First-principles data

Crystal	Symmetry	System	Functional	Remark	Result
W-substituted cubic SrTiO3 (Pm-3m) ([W] = 1.0×10²¹ cm⁻³, 6.25% of Ti sites)	-	periodic neutral impurities, r2SCAN lattice of the undoped host, spin-orbit coupling neglected	r²SCAN	not checked against measurements	free-electron density normalized to the dopant density (n/N_dop) 2
cubic scandia	Ia-3	Sc-site K, substitutional 8a site bonded to 6 O, mean bond length at the site 2.12 Å, atoms exchanged with the pure elemental phases	r²SCAN with HSE06 band edges	not converged with the cell's size; not checked against measurements	ΔHf (EF = E_VBM + Eg/2) 7.36 eV; ground-state defect charge for EF − EV = Eg/2 -2 e
aqueous conversion of [Nb(C6H4O2)(C6H5O2)(OH)2(H2O)] (distorted octahedral, singlet, ligand bound by 3 phenolic O, protonated at phenolic O) to [Nb(C6H4O2)2(OH)(H2O)2] (pentagonal bipyramidal, singlet, ligand bound by 4 phenolic O)	-	balanced by liquid water; ligand, in any protonation state: catecholate	r²SCAN-D4/SMD//B3LYP-D4 with no outer waters	not checked against measurements	ΔG° at 25 °C 2.9 kJ/mol
(0001)-oriented β-Si3N4 with 6.0 NH2 and 6.0 NH surface species per nm²	-	band of the Si-C stretch of CH3 bonded to Si (mixed with the symmetric Si-N stretch of NH bonded to two Si; one mode per cell) at the reacting site after the step N-H* + SiMe3Cl → N-SiMe3* + HCl, computational cell 1.5 nm² in area	rev-vdW-DF2	the product may have lower forms	average length of the stretching bonds 1.884 Å
amorphous InGaZnO4 surface carrying 6.9 × 10¹⁴ OH/cm²	-	band of the bend of OH bonded to two Zn (one mode per cell) at the reacting site before the step O-H* + HfCl4 → O-HfCl3* + HCl, computational cell 1.2 nm² in area	GGA-PBEsol	not checked against measurements; one small patch, and a learned potential made the glass	integrated IR absorption intensity per cell, polarised along the surface normal 0.7 km/mol
the reaction Al(CH3)F* → Al(CH3)* + F* on Al/Rh-terminated RhAl(110) precovered with 6.9 Al(CH3) per nm²	-	1.01 nm² cell	r²SCAN+rVV10//rev-vdW-DF2	the same calculation in rev-vdW-DF2 missed its lab check on clean surfaces' barriers; the surface itself rearranges; the layer rearranges into a higher form than its reference, and a lower one may exist; the saddle has no imaginary mode on a rigid slab	reverse reaction barrier with respect to separately adsorbed products 1.31 eV
monoclinic hafnia	P2_1/c	Hf-site Zr adjacent to Hf-site Sc, charge 0, spin 1/2, about C1 symmetry, nucleus: O with 3 Hf at 2.04 to 2.18 Å, 2.71 Å from the atom with the most spin	PBEsol on HSE06 geometries	-	¹⁷O A_iso -6.40 MHz; electron–nuclear dipolar coupling constant T for ¹⁷O (A∥ = A_iso + 2T) -11.7 MHz; Voronoi spin population of the atom 0.075 electrons
theta-aluminum oxide	-	Al-site Si adjacent to Al-site Hf, charge -1, spin 1/2, on the Al site with 4 O at a mean 1.77 Å and the Al site with 6 O at a mean 1.93 Å, about Cs symmetry, nucleus: O with 3 Al at 1.78 to 1.82 Å, 3.31 Å from the atom with the most spin	HSE	-	¹⁷O HFC principal value Aii (lowest in magnitude) -94.6 MHz; ¹⁷O principal hyperfine coupling constant (middle by magnitude) -95.5 MHz; ¹⁷O principal hyperfine coupling constant (largest in magnitude) -127 MHz; core correction A1c to the ¹⁷O Fermi-contact hyperfine coupling 6.63 MHz
interstitial H near the interface of pseudomorphic In0.5Ga0.5As on InP(001)	-	7.0 Å into the InP from interface 1, bonded to 1 P at charge +1, bonded to 1 In at charge -1	HSE	one site in one model; one charge is only metastable; its depth differs with its charge; this method missed its lab check; includes rebonding	mass-weighted displacement ΔQ between charge states +1 and -1 11.5 amu^½ Å
gaseous GaI2	-	name: gallium diiodide	binary-encounter-Bethe (BEB) theory on G0W0 levels//ωB97X-D3(BJ)	not checked against measurements	peak position of the electron-impact ionization cross section 54 eV
substitutional Nb on one Si site 2.7 Å below the Si-terminated IrSi(011) surface	-	crystal axes b, a, c in order of increasing length	rev-vdW-DF2	this method missed its lab check on pure metals; a whole plane shifted sideways, so it may depend on the slab's size	Nb_Si defect formation energy with chemical potentials from solid Nb and solid Si 0.76 eV
amorphous In-Ga-Zn oxide (In:Ga:Zn = 2:1:1)	-	In atom (bonded to 6 O at 2.04 to 2.53 Å), defect-free, quenched sample 8	HSE06 on r²SCAN geometries	such values missed their lab check, which had only other elements; a learned potential made the glass	¹¹⁵In quadrupolar coupling constant C_Q -276 MHz